First-principles data

* monoclinic hafnium(IV) oxide, Co_Hf, charge -2, spin 3/2, about C1 symmetry: r²SCAN on HSE06 geometries net unpaired spin on all cobalt atoms combined 2.71 electrons, net unpaired spin on all hafnium atoms combined 0.02 electrons, net unpaired spin on all oxygen atoms combined 0.28 electrons
* c-elemental silicon, Co_Si, charge 0, spin 1/2, about C3v symmetry: PBEsol on HSE06 geometries (remark: not fully relaxed; another electronic state than HSE06's; may be spin-contaminated) net unpaired spin on all cobalt atoms combined 0.53 electrons, net unpaired spin on all silicon atoms combined 0.47 electrons